| Crystal | Symmetry | Case | Functional | Remark | Result | expt. |
|---|---|---|---|---|---|---|
| NbMo<sub>3</sub>S<sub>4</sub>Se<sub>4</sub> | Pm, #6 | - | r²SCAN | doubtful | density of states within about 0.4 eV of the Fermi level 0.241 states/eV per atom | - |
| α-argentic fluoride | - | (001) biaxial strain, ε<sub>∥</sub> = +3%, ε<sub>⊥</sub> = 0 | LDA | - | density of states within about 0.4 eV of the Fermi level 0.487 states/eV per atom | - |
| Ru<sub>5</sub>Pt | Pmmn, #59 | biaxially strained by -0.75% in the (001) plane | PBEsol | - | density of states within about 0.4 eV of the Fermi level 0.908 states/eV per atom; energy relative to the unstrained cell 3.460 meV/atom; mean in-plane stress, positive in tension -5.323 GPa | - |
| TiTaC2 | R-3m | - | r2SCAN+rVV10 | - | density of states within about 0.4 eV of the Fermi level 0.272 states/eV per atom | - |
| MnRu<sub>2</sub>Al | I4/mmm, #139 | at the lattice parameters of MnFe<sub>2</sub>Al | PBEsol | - | density of states within about 0.4 eV of the Fermi level 0.316 states/eV per atom; largest spin moment on one atom 2.084 μB | - |
| YSbGa<sub>4</sub>Al<sub>2</sub>N<sub>8</sub> | I-4m2, #119 | - | PBE | - | density of states within about 0.4 eV of the Fermi level 0.130 states/eV per atom | - |
| Ta<sub>5</sub>NbN<sub>6</sub> | Cm, #8 | uniaxial strain ∥ [100]: +3% | r²SCAN | doubtful | density of states within about 0.4 eV of the Fermi level 0.107 states/eV per atom | - |
| ThCr2Si2-type BaCo<sub>2</sub>As<sub>2</sub> | - | NSP calculation | PBEsol | doubtful | density of states within about 0.4 eV of the Fermi level 0.863 states/eV per atom | - |
| TaGe2Sb | P3m1 | - | rev-vdW-DF2 | - | density of states within about 0.4 eV of the Fermi level 0.556 states/eV per atom | - |
| Nb2WVO8 | Cmm2 | - | PBEsol | not the ground state | density of states within about 0.4 eV of the Fermi level 0.385 states/eV per atom; spin polarisation near the Fermi level 12.25 %; largest spin moment on one atom 1.227 μB | - |
| TeSe<sub>3</sub> | Cmmm, #65 | - | WC | - | density of states within about 0.4 eV of the Fermi level 0.567 states/eV per atom | - |
| RuCu<sub>2</sub>Al<sub>6</sub> | Cmcm, #63 | - | r²SCAN | - | density of states within about 0.4 eV of the Fermi level 0.424 states/eV per atom | - |
| KNi<sub>2</sub>Hg<sub>9</sub> | P6/mmm, #191 | - | PBE | - | density of states within about 0.4 eV of the Fermi level 0.465 states/eV per atom | - |
| ordered Hf<sub>1.5</sub>Zr<sub>1.5</sub>Al<sub>3</sub>C<sub>5</sub> | P3m1, #156 | under 10 GPa | PBE | - | density of states within about 0.4 eV of the Fermi level 0.087 states/eV per atom | - |
| CoNi<sub>3</sub>Si<sub>8</sub> | Cmmm, #65 | - | PBEsol | - | density of states within about 0.4 eV of the Fermi level 0.207 states/eV per atom | - |
| Co2PtPd | Pmmm | spins alternating (001) planes | PBE | - | density of states within about 0.4 eV of the Fermi level 1.642 states/eV per atom; largest spin moment on one atom 1.814 μB | - |
| CuNi<sub>2</sub>O<sub>3</sub> | C2/m, #12 | - | LDA | - | density of states within about 0.4 eV of the Fermi level 0.572 states/eV per atom; spin polarisation near the Fermi level -9.67 %; largest spin moment on one atom 1.062 μB | - |
| Sn<sub>2</sub>Si<sub>4</sub>C<sub>3</sub>Ge<sub>3</sub> | P3m1, #156 | under 4 GPa | vdW-DF-cx | - | density of states within about 0.4 eV of the Fermi level 0.267 states/eV per atom | - |
| Nb<sub>4</sub>Pd<sub>3</sub>P<sub>8</sub> | P-4m2, #115 | - | PBE | - | density of states within about 0.4 eV of the Fermi level 0.421 states/eV per atom | - |
| TiNb<sub>2</sub>N<sub>3</sub> | P4/mmm, #123 | - | PBEsol | - | density of states within about 0.4 eV of the Fermi level 0.464 states/eV per atom | - |
| MnS2 | Fd-3m | - | PBEsol | - | density of states within about 0.4 eV of the Fermi level 0.381 states/eV per atom; spin polarisation near the Fermi level -9.92 %; largest spin moment on one atom 2.732 μB | MnS2 (pyrite, Pa-3): ordered moment 5 μB (for Mn) |
| Co<sub>3</sub>NiSi<sub>8</sub> | I4/mmm, #139 | uniaxial strain ∥ [110]: +1.5% | PBE | - | density of states within about 0.4 eV of the Fermi level 0.281 states/eV per atom; energy relative to the unstrained cell 1.812 meV/atom; uniaxial stress, positive in tension 2.854 GPa | - |
| chromium disulfide | Fd-3m, #227 | NSP calculation | r²SCAN | - | density of states within about 0.4 eV of the Fermi level 0.909 states/eV per atom | - |
| ordered Zr<sub>0.5</sub>Ti<sub>0.5</sub>N | C2/m, #12 | C2/m site ordering | PBEsol | - | density of states within about 0.4 eV of the Fermi level 0.379 states/eV per atom | - |
| SrGdCu<sub>10</sub> | P6/mmm, #191 | - | r²SCAN | - | density of states within about 0.4 eV of the Fermi level 0.449 states/eV per atom; spin polarisation near the Fermi level 3.71 %; largest spin moment on one atom 6.848 μB | - |
| CuRh<sub>2</sub>O<sub>4</sub> | Fd-3m, #227 | biaxially strained by +1% in the (001) plane | PBEsol | doubtful | density of states within about 0.4 eV of the Fermi level 0.647 states/eV per atom; spin polarisation near the Fermi level -25.64 % | - |
| ReMo2NbS8 | #187 | -0.5% isotropic strain within the (0001) plane | PBE+D3(BJ) | - | density of states within about 0.4 eV of the Fermi level 0.399 states/eV per atom; spin polarisation near the Fermi level 8.80 %; largest spin moment on one atom 0.339 μB; energy relative to the unstrained cell 0.793 meV/atom; mean in-plane stress, positive in tension -1.118 GPa | - |
| In3Al3N4Sb2 | P3m1 | - | rSCAN | - | density of states within about 0.4 eV of the Fermi level 0.193 states/eV per atom | - |
| Pt<sub>7</sub>NiGe<sub>2</sub>Si<sub>6</sub> | Pm, #6 | uniaxial strain ∥ [100]: +1.6% | r2SCAN+rVV10 | - | density of states within about 0.4 eV of the Fermi level 0.250 states/eV per atom | - |
| Ta<sub>3</sub>CN<sub>2</sub> | Amm2, #38 | - | r²SCAN | - | density of states within about 0.4 eV of the Fermi level 0.225 states/eV per atom | - |
| La<sub>2</sub>IrIn<sub>8</sub> | P4/mmm, #123 | biaxially strained by +2.4% in the (001) plane | r²SCAN | - | density of states within about 0.4 eV of the Fermi level 0.407 states/eV per atom; energy relative to the unstrained cell 11.45 meV/atom; mean in-plane stress, positive in tension 2.798 GPa | - |
| Ta5P6 | P63/mcm | +1.5% biaxial strain in the (10-10) plane | PBEsol | - | density of states within about 0.4 eV of the Fermi level 0.417 states/eV per atom; energy relative to the unstrained cell 5.780 meV/atom; mean in-plane stress, positive in tension 3.779 GPa | - |